Calculations on a Ga atom (with a share of the trapped electrons; neighbours O at 1.90 and 1.95 Å; H at 1.68 Å; nearest metal Ga at 2.47 Å; 1.2 Å from the defect) at an O vacancy holding one H (charge -1; as H on metal; the missing O was bonded to 4 Ga; nearest metals Ga at 1.2 Å, Ga at 1.5 Å, Ga at 3.2 Å, Ga at 3.4 Å and Ga at 3.4 Å) in a-Ga2O3 with HSE06 on r2SCAN geometries (remark: such values missed their lab check; a learned potential made the glass; metals trap two of the electrons, and in HSE06 such forms are almost never as stable as charge +1) yield a quadrupole coupling C_Q of ⁷¹Ga of -26.9 MHz and a field-gradient asymmetry η of 0.75.